Computed values

Crystal	Symmetry	System	Method	Position of the highest filled 4f level by r2SCAN+U [eV]	Position of the lowest empty 4f level by r2SCAN+U [eV]
perovskite gadolinium scandate	-	U: 5, valence: 3	r²SCAN+U, with Gd³⁺ and U = 5 eV	-4.9	7.0
monoclinic Tb₄Ga₂O₉	No. 14	U: 5, valence: 3	r²SCAN+U, with Tb³⁺ and U = 5 eV	-0.3	5.8